SrGaSn [P6<sub>3</sub>/mmc, #194], r2SCAN structure | r2SCAN + Boltzmann transport with a constant mean free path (remark: this method missed its lab check; so anisotropic that a polycrystal's value can lie far from the mean) | n<sub>H</sub>(295 K) from the magnitude of the mean Hall coefficient 0.329 ×10²² cm⁻³ | μ<sub>H</sub>(295 K) per nm of mean free path 2.77 cm²/(V s)
bare Co(0001), bis(cyclopentadienyl)cobalt adsorbed, 0.84 nm² cell | r2SCAN+rVV10 (remark: crowded by its periodic images; the adsorbed molecule has a nearly broken bond) | adsorption-induced dipole moment per cell, positive if its positive end points away from the surface 0.72 e Å | work function change ΔΦ on adsorption -1.55 eV | zero-point energy correction to the adsorption energy -0.12 eV | harmonic adsorption entropy at 250 °C and 1 bar -196 J/(mol K)